formula, system, method, remark, lower bound of the common logarithm of the H-terminated Si to SiO2 uptake-rate ratio at T = 150 °C, lower bound of the common logarithm of the H-terminated Si to SiO2 uptake-rate ratio at T = 250 °C, upper bound on log10 of the ratio of the uptake rate on H-terminated Si to that on SiO2 at 150 °C, upper bound on log10 of the ratio of the uptake rate on H-terminated Si to that on SiO2 at 250 °C
"2×1 reconstruction of Si(100) saturated with one H per dimer atom, compared against amorphous SiO2 carrying 4.1 OH per nm²", "initial uptake of tricarbonyl(trimethylenemethane)ruthenium after the inhibitor (dimethylamino)trimethylsilane (100 Pa; a full layer wherever it stays), precursor at 10 Pa", transition-state theory on ωB97M-V//r2SCAN+rVV10 (no better than guessing on published processes), "r2SCAN+rVV10 missed its lab check on sticking probabilities; first steps on ideal surfaces, not a film's selectivity; one patch of a glass that a learned potential made; the limits are for a further step that takes 1 s or no time; the reference surface relaxed to a lower form; the slab has a lower form; this approach missed its lab check on selectivity; uptake on H-terminated Si is rough; uptake on SiO2 is rough", 14.4, 12.1, 16.2, 13.6